Simulation summary

- GeN₈Si₅ (#82): MACE-MPA-0 (machine-learned potential) volume 10 A^3/atom
- nickel chloride (NiCl₂), atomically thin sheet: DFT (r2SCAN) electron affinity 4.9 eV